Calculated properties

Q: What does PBEsol give for a Li atom occupying a Mg lattice site (Li_Mg) (next to 1 Bi, 1 In and 10 Mg) in Mg14InBi in P-6m2, No. 187 (1 in 42) (remark: doubtful)?
A: The DOS near E_F (about ±0.4 eV) is 0.415 states/eV per atom.

Q: What does HSE06 give for Pb substituting for Ge (site 2 of 2) in La8SiGe5 in I-4 (1 in 10)?
A: The DOS near E_F (about ±0.4 eV) is 0.293 states/eV per atom.

Q: What does r²SCAN+SOC give for an Al atom occupying a Sn lattice site (Al_Sn) in zeta-Cu10Sn3 in P63/m, No. 176 (1 in 6) (remark: doubtful)?
A: The DOS near E_F (about ±0.4 eV) is 0.215 states/eV per atom.

Q: What does HSE06 give for Mg substituting for Ag in Ca2AgAl7 in P4mm (1 in 4)?
A: The DOS near E_F (about ±0.4 eV) is 0.204 states/eV per atom.

Q: What does HSE06 give for La2Co3NiSi4 in C222, No. 21?
A: The DOS near E_F (about ±0.4 eV) is 0.365 states/eV per atom, the spin polarisation near the Fermi level is 7.45 % and the largest atomic spin magnetic moment is 1.664 Bohr magnetons.

Task: estimate the TM result for Sr2MnCu3As4 in P-4m2, No. 115 (remark: not the ground state).
Answer: DOS near E_F (about ±0.4 eV) 0.302 states/eV per atom, spin polarisation near the Fermi level -9.17 % and largest atomic spin magnetic moment 3.969 Bohr magnetons

Q: What does HSE06 give for a neutral Cu-on-Al antisite (Cu_Al) (next to 11 Al, 2 Cu and 2 Pt) in IrPt2CuAl8 in C222, No. 21 (36-atom cell)?
A: The DOS near E_F (about ±0.4 eV) is 0.313 states/eV per atom.

Task: estimate the rev-vdW-DF2 result for a neutral Se vacancy (site 1 of 5) in a sheet of NbMo2SSe5 (27-atom cell).
Answer: DOS near E_F (about ±0.4 eV) 0.364 states/eV per atom